Computed values

At the LDA level, perovskite-type LaYO3 (SG Pnma, relaxed to σ_ij = 0, pseudocubic a ≤ b ≤ c, one domain, 0 K, fixed strain) (remark: not checked against measurements) shows a secant permittivity along c between ±1 MV/cm of 60.3, an electric-field-induced polarisation in the c direction at 1 MV/cm of 5.25 μC/cm² and a charged energy density for a c-axis field of 1 MV/cm of 2.74 J/cm³.
According to PBEsol, rutile TiO2 (stress-free, space group I212121, the ideal rutile cell's axes a ≤ b, single domain at 0 K and fixed strain) (remark: the same calculation in r2SCAN+rVV10 missed its lab check; its symmetry isn't settled; undoped rutile TiO2 comes out much too soft) has a secant permittivity along c between ±1 MV/cm of 415, an electric-field-induced polarisation in the c direction at 1 MV/cm of 36.67 μC/cm² and a charged energy density for a c-axis field of 1 MV/cm of 11.54 J/cm³.
According to PBEsol, the anatase polymorph of TiO2 with substitution of 1 Ti by Be and 2 O by F in every 16 formula units (stress-free P1 cell, most stable atomic arrangement found, axes from the ideal anatase lattice (a ≤ b), evaluated for a single domain at 0 K with strain clamped) (remark: the same calculation in r2SCAN+rVV10 missed its lab check; the cell is polar, so this may be a frozen ferroelectric's response) has a secant permittivity along b between ±1 MV/cm of 59.8, a polarization change ΔP along b under a field of 1 MV/cm applied in the stiffer sense of 5.16 μC/cm², a dielectric energy density at 1 MV/cm applied in the less easily polarised sense of the b axis of 2.55 J/cm³, a b-axis polarization induced by a 1 MV/cm field of the softer polarity of 5.24 μC/cm² and an energy stored per unit volume in a 1 MV/cm field along the softer of the ±b directions of 2.61 J/cm³.
At the PBEsol level, rutile-structured TiO2 with 2 scandium substituted for titanium and 1 missing oxygen atom per 8 formula units (-2% biaxially strained (001) film, most stable arrangement identified, orthorhombic Imm2, axes as in ideal rutile, taking a ≤ b, single-domain state at constant strain and 0 K) (remark: the same calculation in r2SCAN+rVV10 missed its lab check; undoped rutile TiO2 comes out much too soft) shows a relative permittivity normal to the film between −1 and +1 MV/cm of 44.2, an out-of-plane polarization change ΔP_⊥ under an applied field of 1 MV/cm of 3.83 μC/cm² and a volumetric energy storage density (ESD) at 1 MV/cm applied across the film thickness of 1.91 J/cm³.
At the r2SCAN+rVV10 with PBEsol's Born charges and ε∞ level, the anatase polymorph of TiO2 with substitution of 1 Ti by Ga and 1 O by Cl in every 16 formula units (stress-free P1 cell, most stable atomic arrangement found, axes from the ideal anatase lattice (a ≤ b), evaluated for a single domain at 0 K with strain clamped) (remark: this method missed its lab check; the cell is polar, so this may be a frozen ferroelectric's response) shows a secant permittivity along b between ±1 MV/cm of 57.8, a polarization change ΔP along b under a field of 1 MV/cm applied in the stiffer sense of 4.98 μC/cm², a dielectric energy density at 1 MV/cm applied in the less easily polarised sense of the b axis of 2.47 J/cm³, a b-axis polarization induced by a 1 MV/cm field of the softer polarity of 5.08 μC/cm² and an energy stored per unit volume in a 1 MV/cm field along the softer of the ±b directions of 2.54 J/cm³.
At the r2SCAN+rVV10 with PBEsol's Born charges and ε∞ level, SrTiO3 perovskite with 2 In on Ti sites and 1 oxygen vacancy per 8 f.u. (lowest-energy configuration found, zero stress, space group P1, pseudocubic axes a ≤ b ≤ c, single-domain response at 0 K and constant strain) (remark: this method missed its lab check; the cell is polar, so this may be a frozen ferroelectric's response; omits the quantum motion that keeps real SrTiO3 non-polar) shows an effective dielectric constant along the a axis over a ±1 MV/cm field range of 98.9, a field-induced polarization along a at 1 MV/cm (stiffer sense) of 7.46 μC/cm², an energy storage density at 1 MV/cm along the a axis, in the stiffer sense of 3.15 J/cm³, a field-induced polarization along a at 1 MV/cm (softer sense) of 9.88 μC/cm² and an energy storage density (ESD) at 1 MV/cm in the softer of the ±a directions of 4.14 J/cm³.
At the r2SCAN+rVV10 with PBEsol's Born charges and ε∞ level, the 12-formula-unit anatase TiO2 cell containing 2 In_Ti and 1 oxygen vacancy (V_O) (stress-free P1 cell, most stable atomic arrangement found, axes from the ideal anatase lattice (a ≤ b), evaluated for a single domain at 0 K with strain clamped) (remark: this method missed its lab check) shows an effective dielectric constant along the a axis over a ±1 MV/cm field range of 38.7, a field-induced polarization along a at 1 MV/cm (stiffer sense) of 3.28 μC/cm², an energy storage density at 1 MV/cm along the a axis, in the stiffer sense of 1.62 J/cm³, a field-induced polarization along a at 1 MV/cm (softer sense) of 3.39 μC/cm² and an energy storage density (ESD) at 1 MV/cm in the softer of the ±a directions of 1.70 J/cm³.
At the r2SCAN+rVV10 with PBEsol's Born charges and ε∞ level, RP-phase Sr2TiO4 with 4 Pb_Sr per 4 f.u. (lowest arrangement found, stress-free, space group P21/m, the ideal Ruddlesden-Popper cell's axes a ≤ b, single domain at 0 K and fixed strain) (remark: this method missed its lab check) shows an effective dielectric constant along the a axis over a ±1 MV/cm field range of 54.7, a P_ind along a at 1 MV/cm of 4.75 μC/cm² and an energy storage density at 1 MV/cm along the a axis of 2.35 J/cm³.
According to PBEsol, rutile-structured TiO2 with 2 yttrium substituted for titanium and 1 missing oxygen atom per 8 formula units (most stable configuration found, (101)-oriented film coherently strained on SnO2, P1 symmetry, axes of the ideal rutile cell, monodomain, 0 K, fixed strain) (remark: the same calculation in r2SCAN+rVV10 missed its lab check; undoped rutile TiO2 comes out much too soft) has a relative permittivity normal to the film between −1 and +1 MV/cm of 40.1, a P_ind normal to the film (E = 1 MV/cm, stiffer sense) of 3.45 μC/cm² and an electrostatic energy density stored at 1 MV/cm in the dielectrically stiffer direction along the film normal of 1.71 J/cm³.
According to LDA, the anatase polymorph of TiO2 with substitution of 1 Ti by V and 1 O by N in every 8 formula units (lowest-energy config. found, zero-stress cell, s.g. Cm, ideal-anatase axes a ≤ b, monodomain, const. strain, 0 K) (remark: the same calculation in r2SCAN+rVV10 missed its lab check) has a secant permittivity along b between ±1 MV/cm of 48.4, a polarization change ΔP along b under a field of 1 MV/cm applied in the stiffer sense of 4.14 μC/cm², a dielectric energy density at 1 MV/cm applied in the less easily polarised sense of the b axis of 2.05 J/cm³, a b-axis polarization induced by a 1 MV/cm field of the softer polarity of 4.25 μC/cm² and an energy stored per unit volume in a 1 MV/cm field along the softer of the ±b directions of 2.12 J/cm³.
According to LDA, Ruddlesden-Popper Sr2TiO4 with 2 La for Sr and 2 Sc for Ti in 4 formula units (lowest arrangement found, stress-free, space group Pc, the ideal Ruddlesden-Popper cell's axes a ≤ b, single domain at 0 K and fixed strain) (remark: the same calculation in r2SCAN+rVV10 missed its lab check) has a secant permittivity along b between ±1 MV/cm of 28.1, a polarization change ΔP along b under a field of 1 MV/cm applied in the stiffer sense of 2.40 μC/cm², a dielectric energy density at 1 MV/cm applied in the less easily polarised sense of the b axis of 1.19 J/cm³, a b-axis polarization induced by a 1 MV/cm field of the softer polarity of 2.40 μC/cm² and an energy stored per unit volume in a 1 MV/cm field along the softer of the ±b directions of 1.20 J/cm³.
According to r2SCAN+rVV10 with PBEsol's Born charges and ε∞, La/Ga co-doped SrTiO3 perovskite (1 La replacing Sr and 1 Ga replacing Ti per 8 f.u.) (one special quasirandom structure, stress-free geometry, space group P1, pseudocubic a ≤ b ≤ c, mechanically clamped single domain at 0 K) (remark: this method missed its lab check; functionals disagree on how polar it is; seems to include a switch that may be irreversible; the cell is polar, so this may be a frozen ferroelectric's response; its symmetry isn't settled; omits the quantum motion that keeps real SrTiO3 non-polar) has a secant permittivity along c between ±1 MV/cm of 183, a ΔP_c at 1 MV/cm (E ∥ c, stiffer sense) of 12.07 μC/cm², an energy storage density at 1 MV/cm in the stiffer direction along the c axis of 4.65 J/cm³, a field-induced polarization at 1 MV/cm along c (softer field polarity) of 20.19 μC/cm² and a U_stored (E = 1 MV/cm, E ∥ c, softer polarity) of 6.49 J/cm³.
At the r2SCAN+rVV10 with PBEsol's Born charges and ε∞ level, MgO:Be (rock salt, 4 Be_Mg in 16 f.u.) (one quasi-random cell, (111) film clamped to the lattice of VN, space group P1, pseudocubic axes a ≤ b ≤ c, single domain at 0 K and fixed strain) (remark: not checked against measurements; for one orientation of the dopants; r2SCAN+rVV10 misses the rise in permittivity seen in real (Be,Mg)O films) shows a relative permittivity normal to the film between −1 and +1 MV/cm of 10.0, an out-of-plane polarization change ΔP_⊥ under an applied field of 1 MV/cm of 0.80 μC/cm² and a volumetric energy storage density (ESD) at 1 MV/cm applied across the film thickness of 0.40 J/cm³.
At the r2SCAN+rVV10 with PBEsol's Born charges and ε∞ level, perovskite SrHfO3 with 2 Ca for Sr in 8 formula units (one quasi-random cell, stress-free, space group P21/m, pseudocubic axes a ≤ b ≤ c, single domain at 0 K and fixed strain) (remark: not checked against measurements) shows a secant permittivity along b between ±1 MV/cm of 29.9, a b-axis polarisation at 1 MV/cm relative to zero field of 2.56 μC/cm² and an ESD at 1 MV/cm along b of 1.28 J/cm³.
At the LDA level, the anatase polymorph of TiO2 with substitution of 1 Ti by Sb and 1 O by N in every 8 formula units (lowest-energy config. found, zero-stress cell, s.g. Cm, ideal-anatase axes a ≤ b, monodomain, const. strain, 0 K) (remark: the same calculation in r2SCAN+rVV10 missed its lab check) shows an effective dielectric constant along the a axis over a ±1 MV/cm field range of 43.5, a P_ind along a at 1 MV/cm of 3.77 μC/cm² and an energy storage density at 1 MV/cm along the a axis of 1.87 J/cm³.
According to PBEsol, Si-substituted anatase TiO2 (1 Si on Ti sites per 8 formula units) ((101) film at +2% biaxial strain, space group Cm, the ideal anatase cell's axes, single domain at 0 K and fixed strain) (remark: the same calculation in r2SCAN+rVV10 missed its lab check) has a relative permittivity normal to the film between −1 and +1 MV/cm of 37.0, a P_ind normal to the film (E = 1 MV/cm, stiffer sense) of 3.18 μC/cm² and an electrostatic energy density stored at 1 MV/cm in the dielectrically stiffer direction along the film normal of 1.58 J/cm³.